Within GGA-PBEsol, Ti5Rh (P4/mmm) is found to have a basal-plane resistivity scaling figure of merit (ρ0λ) of 6.097 10⁻¹⁶ Ω m², a ρ0 × λ (∥ c) of 24.13 10⁻¹⁶ Ω m², a Poisson's ratio (Voigt–Reuss–Hill average) of 0.312, a polycrystalline longitudinal elastic wave velocity vl of 5.998 km/s, a S-wave velocity of the polycrystalline material of 3.136 km/s and a Debye characteristic temperature from elastic data of 416.0 K.